| Formula | System | Method | Remark | Result |
|---|---|---|---|---|
| bare Ge(100), with buckled dimers (p(2×2)) | Si atom (bonded to 3 Cl and Si) of intact adsorbed Si2Cl6, coverage 0.78 per nm² | r2SCAN ΔSCF on r2SCAN+rVV10 geometries | not checked against measurements; at best metastable, as a reacted form is lower | ΔBE(Si 2p3/2) vs. Si bonded to 3 Cl and Si in Si2Cl6(g) -2.48 eV; initial-state Si 2p3/2 CLS vs. Si with 3 Cl and one Si as nearest neighbors in Si2Cl6 vapor -0.75 eV; final-state contribution to the Si 2p3/2 core-level shift relative to Si bonded to 3 Cl and Si in gas-phase Si2Cl6 -1.73 eV |
| amorphous Al2O3 surface at a coverage of 7.2 OH per nm² | Si atom (bonded to 3 O and C) of intact adsorbed SiPh(OMe)3, coverage 0.45 per nm² | PBEsol ΔSCF on r2SCAN+rVV10 geometries | not checked against measurements; one small patch, and a learned potential made the glass; the surface is metastable, as it has a lower form | core-level Si 2p3/2 binding-energy shift relative to Si bonded to 3 O and C in gaseous SiPh(OMe)3 0.64 eV |
| bare Al(111) | Si atom (bonded to 4 O) of intact adsorbed Si(OEt)4, coverage 0.91 per nm² | PBEsol ΔSCF on r2SCAN+rVV10 geometries | not checked against measurements; the hole is probably overscreened in this small cell | core-level Si 2p3/2 binding-energy shift (relative to Si bonded to 4 O in gaseous Si(OEt)4, after adding the adsorbate-free surface's work function) 0.25 eV |
| fluorinated monoclinic HfO2(001) with 7.6 × 10¹⁴ bridging F atoms/cm² | Si atom (in F3Si; bonded to 3 F, and to O of the surface) of reacted SiF4 (split into F3Si (on Hf and O) and F (on Hf)), coverage 0.95 per nm² | HSE06 ΔSCF on r2SCAN+rVV10 geometries | not checked against measurements; one of several forms of this termination; the surface is metastable, as it has a lower form; other products may be lower | Si 2p3/2 BE shift from Si with 4 bonded F neighbors in SiF4 vapor -1.52 eV |